Q: What does r2SCAN+U give for Nb2Sn3Ni3Li4O16 (Cm)?
A: The computed energy band gap is 2.6 eV.